First-principles data

LiTl2Bi3Se6 (space group C2/m), -1.5% biaxial strain in the (010) plane; DFT-PBE; lattice constant a: 14.51 Å; lattice constant b: 4.308 Å; lattice constant c: 12.18 Å; density: 7.422 g/cm³; mean distance to the nearest neighbour: 2.964 Å; shortest distance from Tl to its first shell of neighbours: 3.154 Å
ZrSiC₂ (space group P6₃mc, #186); MACE-MPA-0 (machine-learned potential); lowest optical phonon at the zone centre (negative if imaginary): 59.02 cm⁻¹
MgCdZnO₃ (space group P3̄m1, #164), -2% isotropic strain within the (112̄0) plane; DFT-PBEsol; lattice constant c: 15.09 Å; density: 6.630 g/cm³; mean distance to the nearest neighbour: 2.121 Å; shortest distance from Zn to its first shell of neighbours: 2.085 Å; longest distance from Zn to its first shell of neighbours: 2.183 Å; strain normal to the (11-20) plane: 1.930 %
HfSi2CGe2 (space group P3m1); DFT-PBEsol; volume: 16.1 Å³/atom
Bi₃SbTe₆ (space group Pm, #6), +4.5% isotropic strain within the (001) plane; PBE+D3(BJ); energy relative to the unstrained cell: 24.07 meV/atom; mean in-plane stress, positive in tension: 2.467 GPa
MgSiN2 (space group P3m1); vdW-DF-C09; formation energy: -1.13 eV/atom
Ru₃NiSi₄ (space group Pm, #6), -3.6% isotropic strain within the (100) plane; r²SCAN+rVV10; density of states within about 0.2 eV of the Fermi level: 0.337 states/eV per atom
YSc₃Ga₃N₇ (space group R3m, #160); SCAN; mean electron effective mass: 0.43 m_e
vacancy-ordered double perovskite Cs2PbCl6 (space group Fm-3m), +2.25% uniaxial strain along [111], other dimensions held; DFT-PBE; energy relative to the unstrained cell: 0.445 meV/atom; uniaxial stress, positive in tension: 0.297 GPa
VCo2PdSi2 (space group P21/m); DFT-PBEsol; density: 7.677 g/cm³; mean distance to the nearest neighbour: 2.319 Å; lattice constant a: 5.861 Å; lattice constant b: 3.555 Å; lattice constant c: 6.881 Å; β of the conventional cell: 90.41 °
WRu₂Al (space group Fm3̄m, #225); MACE-MPA-0 (machine-learned potential); lowest optical phonon at the zone centre (negative if imaginary): 107.3 cm⁻¹
Ga₆AlN₇ (space group C2/m, #12); SevenNet-l3i5 (machine-learned potential) (remark: without LO-TO splitting); highest zone-center phonon frequency: 620 cm-1
Ga2O3 (space group R-3), +2.4% uniaxial strain along [0001]; SevenNet-0 (machine-learned potential); energy relative to the unstrained cell: 3.748 meV/atom; uniaxial stress, positive in tension: 4.737 GPa
CaCu5-type LaCo₅, +0.75% isotropic strain within the (0001) plane; DFT-PBE; lattice constant a: 5.074 Å; lattice constant c: 3.927 Å; density: 8.224 g/cm³; mean distance to the nearest neighbour: 2.530 Å; shortest distance from Co to its first shell of neighbours: 2.450 Å; longest distance from Co to its first shell of neighbours: 2.537 Å; vs measured: unstrained LaCo5 (CaCu5 type, P6/mmm): density 8 g/cm³; unstrained LaCo5 (P6/mmm): a = 5.108, c = 3.95 Å (degassed, hydrogen removed)
Na₃AgH₄O₄ (space group Cm, #8), under uniaxial strain of -0.75% in the [010] direction; DFT-PBEsol; volume: 10.3 Å³/atom
ordered AlSe₀.₂₅S₀.₇₅ (space group P6̄m2, #187); RPBE+D3; mean electron effective mass: 0.55 m_e
ordered In₀.₇₅Ga₀.₂₅Sb₀.₂₅As₀.₇₅ (space group Pm, #6); DFT-PBE; lowest optical phonon at the zone centre (negative if imaginary): 28.68 cm⁻¹
CoAgAl₂ (space group P4/mmm, #123), -1% isotropic strain within the (001) plane; PET-OMat-S (machine-learned potential); energy relative to the unstrained cell: 1.274 meV/atom; mean in-plane stress, positive in tension: -1.553 GPa
ordered RbSn₀.₅Ge₀.₅Br₃ (space group P4/mmm, #123); hybrid DFT (HSE06); theoretical smallest direct gap: 0.341 eV
Ba₂RuNbO₆ (space group P4/mmm, #123), (001) plane strained biaxially by +3%, remaining dimensions unchanged; DFT (r2SCAN); theoretical band gap: 0.00 eV
InAl2As3 (space group P3m1), -3% biaxial strain in the (0001) plane; DFT-PBEsol; volume: 23.5 Å³/atom
V₃NbC₄ (space group Cmmm, #65); DFT-PBEsol; density of states within about 0.2 eV of the Fermi level: 0.494 states/eV per atom
antimony(III) sulfide (space group C2/m, #12), pressurized to 2 GPa; PBE+D3(BJ); mean electron effective mass: 0.18 m_e
GeBiSbTe₄ (space group R3m, #160), +0.8% isotropic strain within the (0001) plane; rVV10; lattice constant a: 4.436 Å; lattice constant c: 40.52 Å; density: 6.591 g/cm³; mean distance to the nearest neighbour: 3.075 Å; shortest distance from Bi to its first shell of neighbours: 3.117 Å; longest distance from Bi to its first shell of neighbours: 3.383 Å